Simulation summary

When Pmc2₁ MgZnO2 with an Sb-for-Zn substitution level of 3.12% (6.6×10²⁰ cm⁻³) (ordered alloy host, neutral dopants in a periodic supercell, lattice fixed at undoped r2SCAN values, C_s site, without spin-orbit coupling) is calculated with r²SCAN (remark: not checked against measurements; another form is close in energy, and other methods may prefer it), the theoretical band centre of the Sb s gap band above the VBM is 1.21 eV, the theoretical bottom of the Sb s level in the gap, above the valence band edge is 1.11 eV, the theoretical top of the Sb s level in the gap above the valence band edge is 1.24 eV, the Sb s gap-state filling is 100 % and the antimony share of the antimony s level in the band gap is 29 %.